According to r2SCAN + T-matrix and Boltzmann transport, N substituting for C in 4H-silicon carbide (4H, hexagonal carbon site, +1 charge state, defect density 1e20 cm⁻³, electron-phonon scattering neglected, isotropic average) (remark: this method missed its lab check on dopants that give free carriers) has a LTC at 300 K with the defect modelled solely by its mass difference ΔM of 428 W/m-K.